Simulation summary

Compound, Symmetry, System, Method, net magnetic moment μ [μB per atom]
VCr, Pm-3m, at the lattice parameters of VMo, GGA-PBEsol, 0.00